Formula  Space group  Functional  E_form [eV atom⁻¹]
In2Sc2Zr  I4/mmm  HSE  -0.1